According to HSE06 hybrid DFT, AsS$_{10}$Ta$_2$ (space group P2$_1$2$_1$2, no. 18) has a hole density-of-states effective mass (HSE06) of 7.03 mₑ, a valence-band N$_v$*K* at the HSE06 level of 3.5, a m$_h$* in the lightest direction (HSE06) of 1.42 mₑ, a minimum vertical separation between the two highest valence bands near the VBM (HSE06) of 0.00 eV, an assured hole complexity factor calculated with the HSE06 hybrid functional of 3.0 and an assured m*$_{DOS}$,h (HSE06) of 5.18 mₑ.
According to HSE06 hybrid DFT, S$_{10}$SbTa$_2$ (space group P2$_1$2$_1$2, no. 18) has a hole density-of-states effective mass (HSE06) of 7.38 mₑ, a valence-band N$_v$*K* at the HSE06 level of 2.1, a m$_h$* in the lightest direction (HSE06) of 2.11 mₑ, a HSE06 hole effective mass along the heaviest direction of 39.68 mₑ, a minimum vertical separation between the two highest valence bands near the VBM (HSE06) of 0.00 eV and an assured hole complexity factor calculated with the HSE06 hybrid functional of 2.0.
According to HSE06 with spin-orbit coupling where it matters, at 300 K, pre-perovskite lead titanate (space group I4/m, no. 87) (carriers: holes) has a hole density-of-states effective mass (HSE06) of 1.11 mₑ.
At the HSE06 with spin-orbit coupling where it matters, at 300 K level, Cd$_4$S$_5$Zn (space group R3m, no. 160) shows a hole density-of-states effective mass (HSE06) of 1.20 mₑ.
At the HSE06 with spin-orbit coupling where it matters, at 300 K level, BeCdGe$_2$P$_4$ (space group I$\bar{4}$, no. 82) shows a hole density-of-states effective mass (HSE06) of 0.49 mₑ.
According to HSE06 with spin-orbit coupling where it matters, at 300 K, PtSSn (space group P2$_1$3, no. 198) has a hole density-of-states effective mass (HSE06) of 1.26 mₑ.
At the HSE06 with spin-orbit coupling where it matters, at 300 K level, Ca$_6$O$_8$Ti (space group Fm$\bar{3}$m, no. 225) shows a hole density-of-states effective mass (HSE06) of 4.47 mₑ.
According to HSE06 with spin-orbit coupling where it matters, at 300 K, Sr2CdSbP (space group Cmc21) (carriers: holes) has a hole density-of-states effective mass (HSE06) of 0.60 mₑ.
According to HSE06 with spin-orbit coupling where it matters, at 300 K, Tl2SnP2S6 (space group P-3m1) has a hole density-of-states effective mass (HSE06) of 2.06 mₑ and a m*$_{DOS}$,e (HSE06) of 0.29 mₑ.
According to HSE06 with spin-orbit coupling where it matters, at 300 K, In$_3$O$_7$V (space group Cmcm, no. 63) has a hole density-of-states effective mass (HSE06) of 2.32 mₑ and a m*$_{DOS}$,e (HSE06) of 1.64 mₑ.
According to HSE06 with spin-orbit coupling where it matters, at 300 K, antiperovskite GeOSr$_3$ (space group Pnma, no. 62) has a hole density-of-states effective mass (HSE06) of 0.38 mₑ and a m*$_{DOS}$,e (HSE06) of 0.28 mₑ.
According to HSE06 with spin-orbit coupling where it matters, at 300 K, tetradymite-type Sb$_2$SeTe$_2$ has a hole density-of-states effective mass (HSE06) of 0.06 mₑ.
At the HSE06 with spin-orbit coupling where it matters, at 300 K level, MgHgSi2P4 (space group I-4) shows a hole density-of-states effective mass (HSE06) of 1.19 mₑ.
At the HSE06 with spin-orbit coupling where it matters, at 300 K level, Ba2GeSe2S2 (space group Ama2) (carriers: holes) shows a hole density-of-states effective mass (HSE06) of 0.95 mₑ.
At the HSE06 with spin-orbit coupling where it matters, at 300 K level, olivine-type magnesium thioaluminate shows a hole density-of-states effective mass (HSE06) of 4.18 mₑ.
At the HSE06 hybrid DFT level, ClI$_2$SbZn$_3$ (space group Pm, no. 6) shows a hole density-of-states effective mass (HSE06) of 0.69 mₑ, a m*$_{DOS}$,e (HSE06) of 0.25 mₑ, a valence-band N$_v$*K* at the HSE06 level of 3.0, a m$_h$* in the lightest direction (HSE06) of 0.13 mₑ, a HSE06 hole effective mass along the heaviest direction of 2.74 mₑ and a minimum vertical separation between the two highest valence bands near the VBM (HSE06) of 0.87 eV.